According to HSE06, an O–Si defect pair (O_i–Si_La) in hexagonal La2O3 (charge 0, spin 1/2, about C1 symmetry, nucleus: La with 7 O at 2.37 to 2.72 Å, 2.49 Å from the atom with the most spin) (remark: this charge is never the stable one; the isotropic part lacks core polarization) has a smallest-magnitude principal value of the HFC tensor A(¹³⁹La) of 45.5 MHz, a principal ¹³⁹La hyperfine coupling of second-largest magnitude of 45.6 MHz and an eigenvalue of the ¹³⁹La hyperfine interaction tensor with the largest absolute value of 132 MHz.
At the HSE06 level, Cl on O's site next to La on Zr's site in monoclinic ZrO2 (P21/c) (charge -1, spin 1/2, on the O site with 3 Zr at a mean 2.09 Å, about C1 symmetry, nucleus: La with 6 O at 2.24 to 2.47 Å and 1 Cl at 2.78 Å, part of the defect, 3.66 Å from the atom with the most spin) (remark: hardly checked against measurements for such a metal; the isotropic part lacks core polarization) shows a smallest-magnitude principal value of the HFC tensor A(¹³⁹La) of -1.29 MHz, a principal ¹³⁹La hyperfine coupling of second-largest magnitude of -3.08 MHz and an eigenvalue of the ¹³⁹La hyperfine interaction tensor with the largest absolute value of -3.39 MHz.